Calculated properties

NaCuIn<sub>2</sub>Se<sub>4</sub> (Fmm2)
functional: SCAN
onset of the high-absorption region (α ≥ 10/μm): 1.677 eV
reflectivity R(λ = 589 nm): 23.19 %
index of refraction n for 589 nm light: 2.616
imaginary part of the refractive index at 589 nm: 0.740
index of refraction n for 193 nm light: 2.259
imaginary part of the refractive index at 193 nm: 1.705

Sn<sub>3</sub>HfS<sub>3</sub>Se<sub>5</sub> (P3m1), (0001) plane strained biaxially by +2%, remaining dimensions unchanged
functional: HSE06
onset of the high-absorption region (α ≥ 10/μm): 2.334 eV
reflectivity R(λ = 589 nm): 30.83 %
index of refraction n for 589 nm light: 3.485
imaginary part of the refractive index at 589 nm: 0.195
index of refraction n for 193 nm light: 2.382
imaginary part of the refractive index at 193 nm: 2.257